When the gas-phase oxidative addition Co(CH2CHCH2)(CO)2 + H2O → CoH(CH2CHCH2)(OH)(CO)2 is calculated with ωB97X-D3(BJ) (remark: a species has a lower, rearranged form; the path may end in a higher isomer of the product), the O-H distance (broken bond, in the product) is 3.42 Å and the Co-O Mayer bond order (new bond in the product) is 0.78.
When Zn-doped InSb (F-43m, 2.3×10²⁰ cm⁻³, 1.56% of In sites substituted) (neutral dopants in a periodic supercell, lattice constants fixed at the undoped r2SCAN+rVV10 values, without SOC) is calculated with TASK on r2SCAN geometries (remark: not checked against measurements), the band velocity relative to the undoped band's (corrected for the array's band folding, at the Fermi surface) is 0.99, the spectral weight kept by the unfolded band (at the Fermi surface) is 99 %, the share of the band on Zn (at the Fermi surface) is 0.6 % and the share of the band on the replaced atom before doping (at the Fermi surface) is 0.3 %.
When the etch step (*Si)(*SiH)2Si(CH3) + HF(g) → (*Si)(*SiH)SiF(CH3) + *SiH2 (HF breaking the Si-Si chain bond) on Si(110) surface with each topmost Si atom bonded to one H atom (1.25 nm² surface cell) is calculated with transition-state theory on RPBE//r2SCAN+rVV10 (remark: r2SCAN+rVV10 missed its lab check on barriers), the log10 of the rate of crossing the barrier in s⁻¹ (from the gas at 1 Torr, per free site, 25 °C) is -32.9, the log10 of the rate of crossing the barrier in s⁻¹ (from the gas at 1 Torr, per free site, 250 °C) is -17.8 and the log10 of the rate of crossing the barrier in s⁻¹ (from the gas at 1 Torr, per free site, 600 °C) is -9.6.
We ran r2SCAN+rVV10 with HSE06 band edges on tin incorporated on the arsenic sublattice in Al₂SbAs (P4̄m2, #115) (chemically ordered alloy) (remark: such peaks were too low in GaN; this method missed its lab check on levels) and found that its emission peak if radiative (electron capture at charge 0) is 0.73 eV.
We ran rev-vdW-DF2 on SiH3SiH2 adsorbed on Si-terminated tetragonal WSi2(112) precovered with 6.4 Br per nm² (1.24 nm² cell) (remark: the surface itself rearranges; an adsorbed state may be short-lived; the layer has a lower arrangement that the search missed) and found that its net Bader charge on the adsorbate is -0.23 e, its work function change on adsorption is -0.17 eV and its highest harmonic wavenumber of the adsorbate is 2177 cm-1.
We ran LAK ΔSCF on r2SCAN geometries on an O atom (of a hydroxyl; neighbours Ga at 1.84 Å (which has 4 O), Ga at 1.93 Å (5 O); H at 1.008 Å; 1.01 Å from the defect) at interstitial H (charge +1; as a hydroxyl; nearest metals Ga at 2.3 Å, Ga at 2.5 Å, Ga at 2.5 Å, Ga at 2.7 Å and Zn at 2.8 Å) in amorphous gallium-zinc oxide (2:1 Ga:Zn) (remark: a learned potential made the glass; includes a lasting rearrangement of the glass; without the cell's charged background, about 0.2 eV higher per unit of positive charge) and found that its core-level O 1s binding-energy shift (relative to its element's mean in the defect-free film) is 1.39 eV.
We ran HSE06 on r2SCAN geometries on an O atom (bonded to 4 Ga; 2.26 Å from the defect) at an O vacancy (charge +2; the missing O was bonded to 3 Ga; nearest metals Ga at 2.0 Å, Ga at 2.0 Å, Ga at 2.3 Å, Ga at 2.8 Å and Ga at 3.0 Å) in amorphous indium-gallium oxide (1:5 In:Ga) (remark: such values missed their lab check; a learned potential made the glass) and found that its quadrupole coupling C_Q of ¹⁷O is -2.19 MHz.
We ran RPBE//rev-vdW-DF2 on Ni(CH2CHCH2)2 adsorbed on Al/Ni-terminated NiAl(110) precovered with 5.3 C2H5 per nm² (0.94 nm² cell) (remark: the same calculation in rev-vdW-DF2 missed its lab check on clean surfaces; the layer has a lower arrangement that the search missed; it binds differently on the clean surface) and found that its change in adsorption energy from the clean surface (positive if weaker) is -0.22 eV.